Simulation summary

Formula & Space group & System & Theory & Result \\
\hline
LaAuIn & - & (001) film, about 12 Å thick (on the ordered crystal's own axes) & HSE06 & density of states within about 0.2 eV of the Fermi energy 0.548 states/eV per atom \\
FeCo4Ni8 & C2/m & (100) slab, 3.9 Å thick film & PBEsol & density of states within about 0.2 eV of the Fermi energy 1.448 states/eV per atom; spin polarisation near the Fermi level -77.46 %; maximum local spin moment 2.637 Bohr magnetons \\
ZrTiCu & I4mm & (100) surface, 9.2 Å film & r2SCAN+SOC & density of states within about 0.2 eV of the Fermi energy 1.084 states/eV per atom \\
IrNiO4 & - & (010) film, ~12 Å thick ({110} of the parent tetragonal lattice), outermost O replaced by N & PBEsol & density of states within about 0.2 eV of the Fermi energy 0.746 states/eV per atom; spin polarisation near the Fermi level 14.07 %; maximum local spin moment 0.890 Bohr magnetons \\
Fe5Pt5Pd2 & - & (100) film, film thickness ~12 Å, plane indexed on the ordered lattice, Mn replacing the outermost Fe atoms & r²SCAN & density of states within about 0.2 eV of the Fermi energy 0.702 states/eV per atom; spin polarisation near the Fermi level -44.21 %; maximum local spin moment 4.204 Bohr magnetons \\
Ag3SiTe4 & I-42m & - & PBEsol & density of states within about 0.2 eV of the Fermi energy 0.599 states/eV per atom; Hill-averaged shear modulus G_H 10.71 GPa; modulus of elasticity (Hill average) 30.07 GPa; c11 58.77 GPa; c12 47.44 GPa; c13 47.90 GPa \\
Co2PtAl3 & - & (110) film, film thickness ~8 Å, plane indexed on the ordered lattice, Ru replacing the outermost Al atoms & HISS & density of states within about 0.2 eV of the Fermi energy 0.250 states/eV per atom; spin polarisation near the Fermi level 37.95 %; maximum local spin moment 2.117 Bohr magnetons \\
Sc2N & P63mc & (11-20) surface, 4.8 Å film & HSE06 & density of states within about 0.2 eV of the Fermi energy 0.727 states/eV per atom \\
TiCo & Pnma & - & HSE06 & density of states within about 0.2 eV of the Fermi energy 0.621 states/eV per atom \\
Sc4Au3Ge & R-3m & (10-10) slab, 6.8 Å thick film & r2SCAN+SOC & density of states within about 0.2 eV of the Fermi energy 0.646 states/eV per atom \\
CaRuGa2 & R-3m & - & WC & density of states within about 0.2 eV of the Fermi energy 0.436 states/eV per atom; average v_F 5.603 10⁵ m/s \\
Ta5W4Pt & P4/mmm & (110) slab, 4.6 Å thick film & PBEsol & density of states within about 0.2 eV of the Fermi energy 1.107 states/eV per atom \\
CaIr2Zn4 & I4/mmm & - & HSE06 & density of states within about 0.2 eV of the Fermi energy 0.361 states/eV per atom \\
In3Se2S2 & C2/m & (110) slab, 11.1 Å thick film & LDA & density of states within about 0.2 eV of the Fermi energy 0.253 states/eV per atom \\
HfAuAl & P63/mmc & (11-20) slab, 8.9 Å thick film & PBEsol & density of states within about 0.2 eV of the Fermi energy 0.919 states/eV per atom \\
Ir3Cu2 & R-3m & (10-11) surface, 6.9 Å film & BLYP & density of states within about 0.2 eV of the Fermi energy 1.120 states/eV per atom \\